{"compound": "Ba2MgAs2", "space_group": "Ibam", "method": "MS0", "electron effective mass [m_e]": 0.38}
{"compound": "EuCd", "space_group": "Pnma", "method": "HSE12s", "remark": "doubtful: it relaxed to a cell whose proportions differ from the given one's by over 8%", "density of states within about 0.4 eV of the Fermi level [states/eV per atom]": 0.738, "spin polarisation near the Fermi level [%]": 11.29, "largest spin moment on one atom [μB]": 7.120}
{"compound": "SiNH6F", "space_group": "No. 160", "method": "HSE06+D3", "remark": "doubtful: two programs disagree under rev-vdW-DF2", "volume [Å³/atom]": 10}
{"compound": "Ru2NiGe2", "space_group": "I4mm", "method": "MACE-MPA-0 (machine-learned potential)", "shear modulus (Hill average) [GPa]": 74.73, "Young's modulus (Hill average) [GPa]": 201.3, "elastic constant C11 [GPa]": 304.0, "elastic constant C12 [GPa]": 157.1, "elastic constant C13 [GPa]": 173.4, "elastic constant C33 [GPa]": 367.2}
{"compound": "TlI-type stannous sulfide", "system": "+2% isotropic strain within the (010) plane", "measured": "unstrained SnS (orthorhombic, Pnma): smallest direct gap 1.3 eV, hole mass 0.95 m_e (density-of-states)", "method": "hybrid DFT (HSE06)", "theoretical smallest direct gap [eV]": 1.259, "hole mass (harmonic mean over directions) [m_e]": 0.153}
{"compound": "VCo4Ga3", "space_group": "No. 63", "method": "PBEsol+DMFT", "largest lasting moment of a d shell in the paramagnet [μB]": 0.371, "largest instantaneous moment of a d shell [μB]": 1.807, "mass enhancement of the quasiparticles": 1.671}
{"compound": "ZrAgZn", "space_group": "P-62m", "method": "hybrid DFT (HSE06)", "theoretical band gap [eV]": 0.0}
{"compound": "V2Mn3Co", "space_group": "No. 166", "method": "DFT (PBEsol)", "volume [Å³/atom]": 11}
{"compound": "AsS2", "space_group": "Pa-3", "method": "vdW-DF3-opt2", "volume [Å³/atom]": 20}
{"compound": "Sc3PtMn2", "space_group": "No. 123", "method": "DFT (PBEsol)", "volume [Å³/atom]": 16}
{"compound": "W2Mo2NbCrC6", "space_group": "Cm", "system": "-3.6% biaxial strain in the (001) plane", "method": "hybrid DFT (HSE06)", "density of states within about 0.4 eV of the Fermi level [states/eV per atom]": 0.222, "energy relative to the unstrained cell [meV/atom]": 69.94, "mean in-plane stress, positive in tension [GPa]": -32.91}
{"compound": "BAl3Sb2As2", "space_group": "No. 35", "method": "RPA@r2SCAN", "formation energy [eV/atom]": -0.2}
{"compound": "TiNi2Al", "space_group": "Fm-3m", "system": "-0.8% biaxial strain in the (001) plane", "measured": "unstrained TiNi2Al (Heusler, Fm-3m): band gap 0 eV (a metal, no gap)", "method": "LAK", "theoretical band gap [eV]": 0.0}
{"compound": "Ba2Au3Al4As", "space_group": "No. 115", "method": "PET-MAD-S 1.6 (machine-learned potential)", "remark": "without LO-TO splitting", "highest zone-center phonon [cm-1]": 262}
{"compound": "Sc3Ag3Te2Se4", "space_group": "C2/m", "method": "hybrid DFT (HSE06)", "theoretical smallest direct gap [eV]": 1.802}
{"compound": "GaAlNP", "space_group": "No. 31", "method": "rev-vdW-DF2", "volume [Å³/atom]": 15}
{"compound": "C6H4BrN3", "space_group": "No. 43", "method": "rVV10", "hole mass (harmonic mean over directions) [m_e]": 2.939}
{"compound": "Cr3Sn", "space_group": "No. 223", "method": "r2SCAN+rVV10", "formation energy [eV/atom]": 0.4}
{"compound": "Ti4CoPt", "space_group": "No. 123", "method": "SOGGA", "formation energy [eV/atom]": -0.5}
{"compound": "ordered Sn1.5GeSi0.5N4", "space_group": "No. 160", "system": "-0.5% uniaxial deformation along [1-100]", "method": "PET-OMat-S (machine-learned potential)", "volume [Å³/atom]": 12}
{"compound": "NaSc2BiO6", "space_group": "No. 146", "method": "DFT (r2SCAN)", "electron effective mass [m_e]": 0.73}
{"compound": "NbMnNiAl", "space_group": "No. 216", "method": "r2SCAN+rVV10", "formation energy [eV/atom]": -0.2}
{"compound": "PtLi7", "space_group": "No. 225", "method": "MS-B86bl", "volume [Å³/atom]": 16}
{"compound": "Be3CdHg3S7", "space_group": "No. 160", "method": "PET-OMAD-S (machine-learned potential)", "elastic constant C44 [GPa]": 22.52, "Poisson's ratio (Hill average)": 0.337, "longitudinal speed of sound in a polycrystal [km/s]": 4.145, "transverse speed of sound in a polycrystal [km/s]": 2.055, "elastic Debye temperature [K]": 253.0}
{"compound": "Al3Sb2As", "space_group": "No. 63", "system": "+2.4% uniaxial deformation along [001]", "method": "PET-MAD-S 1.6 (machine-learned potential)", "volume [Å³/atom]": 22}
{"compound": "In6AlAs6Sb", "space_group": "No. 160", "method": "PBEsol+D3(BJ)", "remark": "doubtful: it includes the strain energy of another functional's geometry", "formation energy [eV/atom]": -0.1}
{"compound": "Co3CuNi4", "space_group": "No. 8", "method": "HISS", "theoretical band gap [eV]": 0.0}
{"compound": "CrNi6Sn", "space_group": "No. 123", "system": "-1% uniaxial deformation along [001]", "method": "DFT (r2SCAN)", "density of states within about 0.2 eV of the Fermi level [states/eV per atom]": 0.987, "spin polarisation near the Fermi level [%]": 48.68, "largest spin moment on one atom [μB]": 2.589, "energy relative to the unstrained cell [meV/atom]": 0.433, "uniaxial stress, positive in tension [GPa]": -1.326}
{"compound": "Mn2Ga2Si", "space_group": "P-3m1", "system": "no spin", "method": "DFT (LDA)", "remark": "doubtful: it includes the strain energy of another functional's geometry", "energy relative to the ferromagnetic start [meV per Mn atom]": 68.37}
{"compound": "MgLaIrGe2", "space_group": "F222", "system": "I-4m2 order", "method": "DFT (r2SCAN)", "volume [Å³/atom]": 20}
{"compound": "Sn4PbSi3", "space_group": "Amm2", "method": "MACE-MPA-0 (machine-learned potential)", "formation energy [eV/atom]": 0.2}
{"compound": "SrY2Te4", "space_group": "No. 10", "method": "SCAN", "formation energy [eV/atom]": -1.7}